{"compound": "HfGe4SiN8", "space_group": "R3m", "system": "neutral N vacancy (next to 1 Si), 28-atom cell, from the pure elements", "method": "HSE06", "remark": "doubtful: it includes the strain energy of another functional's geometry", "formation energy E_f [eV]": 2.62}